DFT results

At the DFT (r2SCAN) level, W at the (10-12)[1-210] symmetric tilt grain boundary in hcp Ru (one solute atom per 0.69 nm²) (remark: this method missed its lab check) shows a segregation energy from a substitutional site in bulk Ru (negative if bound) (most stable site) of -0.20 eV.
According to DFT (r2SCAN), phosphorus segregated at the Ru(0001)∥O-terminated α-quartz SiO2(0001) coincidence interface (Ru replaced by a solute atom 0.7 Å from the interface, coverage one solute per 0.82 nm², 13 and 4 surface cells matched, relative rotation 13.9°, SiO2 strained -0.9% and -0.9%) (remark: not checked against measurements; an idealized interface, with no sites tried inside the SiO2) has a segregation energy from a substitutional site in bulk Ru (negative if bound) of -1.19 eV.
At the DFT (r2SCAN) level, P at the Ru/TiN coincidence phase boundary, (0001) plane of Ru against the Ti-terminated (111) plane of TiN (substituting on the most compressed Ru site, one solute atom per 1.01 nm², matched at 16:13 surface cells, rotated by 13.9°, TiN strained by 0.3% and 0.3%) (remark: not checked against measurements; an idealized interface, with no sites tried inside the TiN) shows a segregation energy from a substitutional site in bulk Ru (negative if bound) of -0.30 eV.
At the DFT (r2SCAN) level, Si at the Ru(0001)/β-Si3N4(0001) coincidence interface (Ru replaced by a solute atom 3.1 Å from the interface, coverage one solute per 1.58 nm², 25 and 3 surface cells matched, relative rotation 30°, Si3N4 strained 2.6% and 2.6%) (remark: not checked against measurements; an idealized interface, with no sites tried inside the Si3N4) shows a segregation energy from a substitutional site in bulk Ru (negative if bound) of -0.15 eV.
At the DFT (r2SCAN) level, Co at the Ru(0001)/N-terminated WC-type TaN(0001) coincidence interface (Ru replaced by a solute atom 1.0 Å from the interface, coverage one solute per 1.01 nm², 16 and 13 surface cells matched, relative rotation 13.9°, TaN strained 2.2% and 2.2%) (remark: not checked against measurements; an idealized interface, with no sites tried inside the TaN) shows a segregation energy from a substitutional site in bulk Ru (negative if bound) of -0.28 eV.
At the DFT (r2SCAN) level, Ti at the coincidence interface of Ru(0001) with bcc Ta(110) (substituting on the most compressed Ru site, one solute atom per 0.76 nm², matched at 6:5 surface cells, rotated by 19.5°, Ta strained by 0.2% and -1.8%) (remark: not checked against measurements; an idealized interface, with no sites tried inside the Ta) shows a segregation energy from a substitutional site in bulk Ru (negative if bound) of 0.03 eV.
According to DFT (r2SCAN), P at the coincidence boundary between Ru (0001) and 3C-SiC (111) terminated by Si (solute occupying the most open Ru site, one per 0.76 nm², surface cells matched 4:3, rotated by 30°, SiC strained 1.4% and 1.4%) (remark: not checked against measurements; an idealized interface, with no sites tried inside the SiC) has a segregation energy from a substitutional site in bulk Ru (negative if bound) of -1.01 eV.